First-principles data

Crystal; System; Theory; Remark; Infrared intensity (per cell, field normal to the surface) [km/mol]
SiO2(101) (α-cristobalite, 4.9 single silanols/nm²); "band of the torsion of OH bonded to Si (mixed with the Si-O stretch of OH bonded to Hf and Si; one mode per cell) at the reacting site after the step O-HfCl2(OH)* + H2O → O-HfCl(OH)2* + HCl (earlier: HfCl4 binds at O-H and loses Cl as HCl, then H2O replaces the grafted group's Cl with OH, releasing HCl), slab model with a cell area of 1.6 nm²"; r2SCAN+rVV10; "not checked against measurements; the product may have lower forms"; 22